With harmonic transition-state theory on r²SCAN+rVV10//rev-vdW-DF2, we obtain for MoOF$_{3}$* → MoOF$_{2}$* + F* on Mo(110) precovered with 10.7 O/nm² (simulation cell of 1.12 nm² in the surface plane) (remark: the same calculation in rev-vdW-DF2 missed its lab check on clean surfaces' barriers; the layer rearranges into a higher form than its reference, and a lower one may exist; an adsorbed state may be short-lived; the layer has a lower arrangement that the search missed) a base-10 logarithm of the per-site reverse rate constant in s⁻¹ at 300 °C and unit coverages of 3.9.